formula & symmetry & system & functional & remark & result \\
\hline
α-alumina & No. 167 & Nb$_{Al}$, most favourable atomic arrangement for each defect charge & DD-r²SCAN & the supercell may bias an open shell's anisotropy; not checked against measurements & minimum principal component of the elastic dipole tensor for q = 0 (positive = expansive) 16.0 eV; P$_{2}$ (q = 0), elastic dipole tensor eigenvalue with P$_{1}$ ≤ P$_{2}$ ≤ P$_{3}$ (positive for expansion) 19.6 eV; elastic dipole tensor, max. principal value (q = 0, > 0 for expansion) 19.6 eV \\
4H-silicon carbide & No. 186 & Al$_{Si}$-V$_{Si}$ complex, at the energy minimum of the migration path & DFT-HSE06 & a rival form or path lies close; the pair may not be bound; the supercell may bias an open shell's anisotropy; not checked against measurements & lowest principal value of the force dipole tensor at defect charge q = -1, Fermi level at the top of the valence band (positive when it dilates the crystal) -21.8 eV; elastic dipole tensor, middle principal component, q = -1, E$_{F}$ at VBM, positive if the defect expands the lattice -7.4 eV; largest principal value of the elastic dipole tensor in charge state -1 with the Fermi level at the VBM (positive for lattice expansion) 5.6 eV \\
polar orthorhombic hafnium oxide & No. 29 & C$_{i}$, at the energy minimum of the migration path & DFT-r2SCAN & a rival form or path lies close; not checked against measurements & lowest principal value of the force dipole tensor at defect charge q = +4, Fermi level at the top of the valence band (positive when it dilates the crystal) 8.2 eV; elastic dipole tensor, middle principal component, q = +4, E$_{F}$ at VBM, positive if the defect expands the lattice 21.0 eV; largest principal value of the elastic dipole tensor in charge state +4 with the Fermi level at the VBM (positive for lattice expansion) 26.0 eV \\
aluminum nitride (AlN) & - & B$_{Al}$-Mg$_{Al}$ complex, most favourable atomic arrangement for each defect charge & DD-r²SCAN & not checked against measurements & minimum principal component of the elastic dipole tensor for q = 0 (positive = expansive) -2.9 eV; P$_{2}$ (q = 0), elastic dipole tensor eigenvalue with P$_{1}$ ≤ P$_{2}$ ≤ P$_{3}$ (positive for expansion) -2.4 eV; elastic dipole tensor, max. principal value (q = 0, > 0 for expansion) 8.0 eV \\